DFT results

Calculations on free holes in yttrium scandium tungsten nitride YScW2N6 (space group C2/c) with r²SCAN with spin–orbit coupling yield a Seebeck coefficient at 900 K (doping 1e+18 per cm³) of 726 μV/K, a Seebeck coefficient at 900 K (doping 1e+19 per cm³) of 528 μV/K, a Seebeck coefficient at 900 K (doping 1e+20 per cm³) of 332 μV/K and a Seebeck coefficient at 900 K (doping 1e+21 per cm³) of 155 μV/K.